Simulation summary

| Compound | Space group | Case | Method | Remark | Result |
|---|---|---|---|---|---|
| LuGe2TaO8 | I-4, #82 | - | DFT (PBEsol) | - | static εr 21 |
| NaSbSSe | R3m | - | PET-OMAD-S (machine-learned potential) | without LO-TO splitting | highest optical phonon frequency at Γ 238 1/cm |
| Na2BeGeSe3S | P1 | +1.5% biaxial strain in the (001) plane | hybrid DFT (HSE06) | - | calculated Eg (direct) 3.184 eV |
| Mg2Cd3S4Se | Imm2 | +0.75% biaxial strain in the (001) plane | DFT (PBEsol) | - | V/N 25 Å3/atom |